DFT results

We ran PBEsol on r2SCAN geometries on Sb impurity in TaC (tantalum carbide) in Fm-3m (chemical potentials bounded by the elemental phases or spontaneous vacancy formation, competing compounds not considered) (remark: the same calculation in r2SCAN missed its lab check; may not be converged with the cell's size; this route is in doubt) and found that its equilibrium activation energy of diffusion by C vacancies, from its most stable site (Ta-rich) is 5.88 eV and its equilibrium activation energy of diffusion by C vacancies, from its most stable site (C-rich) is 7.17 eV. When In impurity in ZrC (zirconium carbide) in Fm-3m (chemical potentials bounded by the elemental phases or spontaneous vacancy formation, competing compounds not considered) is calculated with PBEsol on r2SCAN geometries (remark: the same calculation in r2SCAN missed its lab check), the equilibrium activation energy of diffusion by C vacancies, from its most stable site (Zr-rich) is 3.28 eV and the equilibrium activation energy of diffusion by C vacancies, from its most stable site (C-rich) is 5.41 eV. We ran RPBE on r2SCAN geometries on Rh impurity in MoC (molybdenum monocarbide) in P-6m2 (chemical potentials bounded by the elemental phases or spontaneous vacancy formation, competing compounds not considered) (remark: the same calculation in r2SCAN missed its lab check; this route is in doubt) and found that its equilibrium activation energy of diffusion by C vacancies, from its most stable site (Mo-rich) is 7.28 eV and its equilibrium activation energy of diffusion by C vacancies, from its most stable site (C-rich) is 8.38 eV. We ran RPBE on r2SCAN geometries on Cd impurity in TiC (titanium carbide) in Fm-3m (chemical potentials bounded by the elemental phases or spontaneous vacancy formation, competing compounds not considered) (remark: the same calculation in r2SCAN missed its lab check) and found that its equilibrium activation energy of diffusion by C vacancies, from its most stable site (Ti-rich) is 2.79 eV and its equilibrium activation energy of diffusion by C vacancies, from its most stable site (C-rich) is 3.29 eV.